compound	space group	system	method	remark	density of states within about 0.4 eV of the Fermi energy [states/eV per atom]
BaPt4In6	P-6m2	neutral In vacancy (11-fold site), 33-atom cell	r2SCAN+SOC	-	0.376
ordered CuSnAs$_{1.5}$Sb$_{0.5}$	C2	-	r²SCAN	-	0.422
Ca2HfIr3	P63/mmc	neutral Hf-on-Ir antisite, 36-atom cell	HSE12	-	0.409
BaGaGe	P$\bar{6}$m2	-	GGA-PBEsol	-	0.510
As$_{2}$CuNiSr$_{2}$	P$\bar{6}$m2	neutral Cu on the As site (CuAs) (next to 3 Ni), 24-atom supercell	BEEF-vdW	doubtful	0.440
Zr3InB	Pm-3m	neutral Zr vacancy, 35-atom cell	BEEF-vdW	-	0.614
Ir$_{2}$RuSi$_{2}$	P$\bar{3}$m1	-	HSE	-	0.351
C15 NbCr2	Fd-3m	Sr substituting for Nb, 1 in 8	LDA	-	1.103